{"formula": "a free-standing (001) film of 6 cation layers cut from polar orthorhombic (Pca21) ZrO2", "case": "polar axis c, with 1 HF taken up on each face per 27 Å² cell, faces named by its polarization as cut", "xc": "PBEsol on r2SCAN+rVV10 geometries", "remark": "not checked against measurements", "energy of the parent bulk crystal relative to the bulk monoclinic (P21/c) phase [meV per cation]": 52.3}
{"formula": "isolated slab with 8 metal-atom layers built from bulk P42/nmc HfO2 in the (101) orientation", "case": "indexed on a 3.6 × 3.6 × 5.2 Å cell, with 4 × (O replaced by 2 F) on each face per 45 Å² cell", "xc": "PBEsol on r2SCAN+rVV10 geometries", "remark": "not checked against measurements", "energy of the parent bulk crystal relative to the bulk monoclinic (P21/c) phase [meV per cation]": 134.8}
{"formula": "isolated slab with 6 metal-atom layers built from bulk P42/nmc Hf0.5Zr0.5O2 in the (001) orientation", "case": "indexed on a 3.6 × 3.6 × 5.2 Å cell, Hf and Zr in alternate planes, with 2 × (O replaced by 2 F) on each face per 26 Å² cell", "xc": "LDA on r2SCAN+rVV10 geometries", "remark": "not checked against measurements", "energy of the parent bulk crystal relative to the bulk monoclinic (P21/c) phase [meV per cation]": 84.5}